With CCSD(T)//ωB97X-D3(BJ), we obtain for dissociative electron capture by gaseous GaHCl to give GaH⁻ and atomic chlorine (remark: not checked against measurements) a thermochemical threshold at 0 K of 2.73 eV.

With B2GP-PLYP-D3(BJ)//ωB97X-D3(BJ), we obtain for the gas-phase dissociative electron attachment e⁻ + In(NMe2)3 → In(NMe2)2 + NMe2⁻ (remark: not checked against measurements) a thermochemical threshold at 0 K of 1.88 eV.

Calculations on the reaction HfCl2(g) + e⁻ → HfCl⁺(g) + Cl⁻(g) + e⁻ with r2SCAN-D4//ωB97X-D3(BJ) (remark: not checked against measurements) yield a thermochemical threshold at 0 K of 8.66 eV.

Calculations on the gas-phase dissociative ionization e⁻ + CaMe → Ca⁺ + CH3 + 2 e⁻ with ωB97M-V//ωB97X-D3(BJ) (remark: not checked against measurements) yield a thermochemical threshold at 0 K of 7.54 eV.

With PBE0-D3(BJ)//ωB97X-D3(BJ), we obtain for the gas-phase dissociative ionization e⁻ + Ge(hmds) → Ge⁺ + hmds + 2 e⁻ (hmds: bis(trimethylsilyl)amido) (remark: not checked against measurements) a thermochemical threshold at 0 K of 11.56 eV.

With ωB97M-V//ωB97X-D3(BJ), we obtain for the gas-phase dissociative ionization e⁻ + GeCl3(OCH2CF3) → GeCl3⁺ + OCH2CF3 + 2 e⁻ (remark: not checked against measurements) a thermochemical threshold at 0 K of 12.10 eV.

Calculations on the gas-phase dissociative ionization e⁻ + SeCl(OMe) → SeCl + OCH3⁺ (rearranged) + 2 e⁻ with PBE0-D3(BJ)//ωB97X-D3(BJ) (remark: not checked against measurements) yield a thermochemical threshold at 0 K of 9.55 eV.

With B2GP-PLYP-D3(BJ)//ωB97X-D3(BJ), we obtain for the gas-phase dissociative electron attachment e⁻ + MoCl → Mo + Cl⁻ (remark: not checked against measurements) a thermochemical threshold at 0 K of 0.33 eV.

Calculations on dissociative electron capture by gaseous WF5(NCO) to give WF4(NCO)⁻ and atomic fluorine with B2GP-PLYP-D3(BJ)//ωB97X-D3(BJ) (remark: not checked against measurements) yield a thermochemical threshold at 0 K of 2.33 eV.

With PBE0-D3(BJ)//ωB97X-D3(BJ), we obtain for the gas-phase dissociative electron attachment e⁻ + InMe2(NC4H8) → InMe(NC4H8) + CH3⁻ (ligand: pyrrolidino) (remark: not checked against measurements) a thermochemical threshold at 0 K of 2.71 eV.

With CCSD(T)//ωB97X-D3(BJ), we obtain for the TiO + F⁻ channel of DEA to gaseous TiOF (remark: not checked against measurements; some of this molecule's thresholds have a large triples correction) a thermochemical threshold at 0 K of 2.57 eV.

Calculations on the gas-phase dissociative electron attachment e⁻ + HfCl3(SMe) → HfCl2(SMe) + Cl⁻ with ωB97M-V//ωB97X-D3(BJ) (remark: not checked against measurements) yield a thermochemical threshold at 0 K of 1.74 eV.

Calculations on the reaction HfO2(g) + e⁻ → HfO⁺(g) + O⁻(g) + e⁻ with ωB97M-V//ωB97X-D3(BJ) (remark: not checked against measurements) yield a thermochemical threshold at 0 K of 11.79 eV.

Calculations on the gas-phase dissociative electron attachment e⁻ + ZnEt(SiMe3) → ZnEt⁻ + SiMe3 with B2GP-PLYP-D3(BJ)//ωB97X-D3(BJ) (remark: not checked against measurements) yield a thermochemical threshold at 0 K of 2.07 eV.

Calculations on the gas-phase dissociative electron attachment e⁻ + SnH3(OSiMe3) → SnH2(OSiMe3) + H⁻ with PBE0-D3(BJ)//ωB97X-D3(BJ) (remark: not checked against measurements) yield a thermochemical threshold at 0 K of 2.44 eV.

With ωB97M-V//ωB97X-D3(BJ), we obtain for the gas-phase dissociative electron attachment e⁻ + Ca(O2CH)2 → Ca(O2CH) + O2CH⁻ (remark: not checked against measurements) a thermochemical threshold at 0 K of 2.39 eV.